r2SCAN on HSE06 geometries gives As on N's site next to a vacancy of N in wurtzite GaN (P63mc) (charge 0, spin 1/2, about Cs symmetry, nucleus: Ga with 2 N at 1.96 to 1.97 Å, 1 As at 2.31 Å and 1 Ga at 2.61 Å, 3.15 Å from the atom with the most spin) (remark: the isotropic part lacks core polarization; in a test radical the isotropic part was over 25% off the all-electron value) an isotropic hyperfine parameter a(⁶⁹Ga) of 1065 MHz and an axial hyperfine coupling constant b of ⁶⁹Ga (with A∥ = a + 2b) of 34.4 MHz.